First-principles data

CuPt-ordered InGaSb2 in R3m, (11-20) slab, thickness t = 6.8 Å by HSEsol => E_vac − E_CBM 4.40 eV
CoPtNi in P3m1, (11-20) surface, 5.2 Å film by PBEsol => magnetic moment 1.00 μB per atom
rocksalt PbSe in Fm-3m, (001) slab, thickness t = 18.5 Å by WC => specific surface energy 0.24 J m-2
Ru2Pt5Ge2Si2 in P3m1 by PBEsol => mass per unit volume 13.55 g cm⁻³, mean nearest-neighbour (NN) spacing 2.485 Å, lattice parameter along the a axis 4.066 Å, unit cell dimension c 11.80 Å, average nearest-neighbor distance around Pt (CN = 11) 2.799 Å
Sc3InN4 in C2/m, (010) slab, thickness t = 6.4 Å by PBEsol => calculated electronic band gap 1.03 eV
Cs4SnS4 in P-43m, substitutional N on the S site (NS), substitution level 1/16 by MACE-MPA-0+D3(BJ) (machine-learned potential) => substitution energy E_sub 4.17 eV
NaTaO3 in R3c by SevenNet-l3i5+D3(BJ) (machine-learned potential) (remark: doubtful: the cell is unstable against strain in DFT) => bulk modulus B0 139 GPa
tetragonal SrHfO3 in I4/mcm, (100) surface, 8.6 Å film by HSE06@PBE => calculated electronic band gap 5.27 eV [measured: bulk SrHfO3 (cubic perovskite, Pm-3m): band gap = 6.1 eV]
Hf2TiVO8 in Cm, substitutional N on the O site (N_O) (next to 1 Hf, 1 Ti and 1 V), with 12.5% nitrogen by PBE => net magnetic moment of the simulation cell (spin only) 0.000 μB, largest on-site spin moment 0.000 μB
GeSnSi2O8 in P2/m by PBEsol => bulk modulus B0 251 GPa
Sr2TiSnO6 in I4/m, (100) surface, 11.3 Å film by PBE => mean nearest-neighbour (NN) spacing 2.058 Å, slab thickness d between the centres of the outermost atoms 10.76 Å, minimum atomic pair distance r_min 1.760 Å
GaS, substitutional As on the S site (AsS) in a sheet, +1.2% in-plane biaxial strain, 5.56% As doping by HSE03 (remark: doubtful) => E_vac − E_CBM 5.61 eV
Zn2As3I in C2/c, (001) slab, thickness t = 15.4 Å by PBE => specific surface energy 0.65 J m-2
WS2 in P6_3/mmc, two-dimensional crystal, thickness 1 layer by PBE+D3(BJ) => formation energy per atom -0.87 eV/atom
TiSnO4 in Cmmm by r2SCAN => calculated direct band gap 2.034 eV
HfZrO4 in Pc, (010) slab, thickness t = 10.1 Å by HSE06@PBE => E_vac − E_CBM 3.01 eV